## zinc-blende aluminium arsenide (No. 216)
a learned potential, quasi-harmonic to first order, on a structure that the potential relaxed and DFT didn't results
mean linear thermal expansion at 300 K by a learned potential: 4.0 10⁻⁶/K
mean linear thermal expansion from 300 to 1000 K by a learned potential: 4.8 10⁻⁶/K
mean Grüneisen parameter at 300 K by a learned potential: 0.60
thermal pressure coefficient at 300 K by a learned potential: 0.95 MPa/K
thermal expansion along a at 300 K by a learned potential: 4.0 10⁻⁶/K
thermal expansion along b at 300 K by a learned potential: 4.0 10⁻⁶/K
lab value: linear thermal expansion coefficient 5.2 10⁻⁶/K (sphalerite, 300 to 1100 K, mean, from lattice parameter data), Grüneisen parameter 0.66 (high-temperature value, thermal expansion)

## tetragonal pentamolybdenum trisilicide (No. 140)
a learned potential, quasi-harmonic to first order, on a structure that the potential relaxed and DFT didn't results
mean linear thermal expansion at 300 K by a learned potential: 6.7 10⁻⁶/K
mean linear thermal expansion from 300 to 1000 K by a learned potential: 7.3 10⁻⁶/K
mean Grüneisen parameter at 300 K by a learned potential: 1.91
thermal pressure coefficient at 300 K by a learned potential: 4.91 MPa/K
thermal expansion along a at 300 K by a learned potential: 4.9 10⁻⁶/K
thermal expansion along b at 300 K by a learned potential: 4.9 10⁻⁶/K
lab value: linear thermal expansion coefficient 6.7 10⁻⁶/K